Calculated properties

Task: estimate the DFT (r2SCAN) result for Li2TlPBr6 (space group #148).
Answer: ΔH_f -1.1 eV/atom

Task: estimate the r2SCAN+rVV10 result for GeSi3O8 (space group Pmmm).
Answer: ΔH_f -2.7 eV/atom

Task: estimate the SOGGA11 result for NbMo4Pt2Cu (space group #115).
Answer: ΔH_f -0.2 eV/atom

Task: estimate the r2SCAN+rVV10 result for TaMoSi2 (space group #25).
Answer: ΔH_f -0.2 eV/atom

Q: What does DFT-PBEsol give for Mg2PSb3 (space group #36)?
A: The ΔH_f is 0.0 eV/atom.

Q: What does MS2 give for TiMo2TaSi4 (space group #25) (remark: doubtful: it includes the strain energy of another functional's geometry)?
A: The ΔH_f is -0.2 eV/atom.

Task: estimate the SCAN result for TaZr3Ga2 (space group #42) (remark: doubtful: it includes the strain energy of another functional's geometry).
Answer: ΔH_f -0.5 eV/atom

Q: What does DFT (LDA) give for Li2CuSn (space group #216) (remark: doubtful: it includes the strain energy of another functional's geometry)?
A: The ΔH_f is -0.4 eV/atom.

Task: estimate the rVV10 result for SrBi2O4 (space group #12).
Answer: ΔH_f -1.9 eV/atom

Q: What does DFT-PBEsol give for SnGeSTe (space group Cm)?
A: The ΔH_f is -0.3 eV/atom.

Task: estimate the optB86b-vdW result for Cd2HgZn3S6 (space group P3m1).
Answer: ΔH_f -0.7 eV/atom

Q: What does DFT (LDA) give for Li2PbSnCl6 (space group R3)?
A: The ΔH_f is -1.5 eV/atom.

Q: What does N12 give for ScInO3 (space group #62)?
A: The ΔH_f is -2.4 eV/atom.

Q: What does DFT-PBEsol give for BaSr3Ni4Si4 (space group #107)?
A: The ΔH_f is -0.5 eV/atom.

Q: What does r2SCAN+SOC give for Ca2SeF2 (space group #139)?
A: The ΔH_f is -3.4 eV/atom.

Task: estimate the HSE06+D3(BJ) result for Ta2MoWS8 (space group #1).
Answer: ΔH_f -1.2 eV/atom

Task: estimate the MACE-MPA-0 (machine-learned potential) result for MnW3B8 (space group #69) (remark: not the ground state).
Answer: ΔH_f -0.2 eV/atom

Q: What does DFT-PBEsol give for Cu2InAlTe2Se2 (space group #1)?
A: The ΔH_f is -0.4 eV/atom.

Task: estimate the BLYP result for Tl2SnPbBr6 (space group R3).
Answer: ΔH_f -1.1 eV/atom

Q: What does r2SCAN+rVV10 give for Rb3I2Cl (space group #63)?
A: The ΔH_f is -2.0 eV/atom.

Task: estimate the DFT-PBEsol result for Zr2BS (space group P63/mmc).
Answer: ΔH_f -1.3 eV/atom

Q: What does RPA@r2SCAN give for W2IrPt (space group #139)?
A: The ΔH_f is -0.3 eV/atom.

Task: estimate the PET-OMAD-S+D3(BJ) (machine-learned potential) result for wurtz-stannite Ag2CdSiS4.
Answer: ΔH_f -0.5 eV/atom

Q: What does r2SCAN+D3(BJ) give for Cd3Zn2Se2Te3 (space group #160)?
A: The ΔH_f is -0.6 eV/atom.